First-principles data

r2SCAN on HSE06 geometries predicts that B on Al's site next to Y on Al's site in wurtzite AlN [P63mc] (charge +1, spin 1/2, about Cs symmetry, nucleus: Al with 4 N at 1.87 to 1.94 Å, 1.94 Å from the atom with the most spin) has a ²⁷Al quadrupolar coupling constant of 6.25 MHz and a local spin population from Voronoi analysis of -0.002 electrons.
HSE06 on r2SCAN geometries gives α-Ga2O3 (R-3c) with F/(F+O) = 2.08% (1.3×10²¹ cm⁻³) (neutral dopants in a periodic supercell, undoped r2SCAN lattice parameters, without SOC) (remark: not checked against measurements) a relative band velocity at EF (doped/undoped, with the dopant-array band-folding correction) of 1.02, a spectral weight of the unfolded band at the Fermi surface of 98 %, a F character of the band at the Fermi surface of 0.8 % and a band weight on replaced host atom (undoped, at FS) of 1.0 %.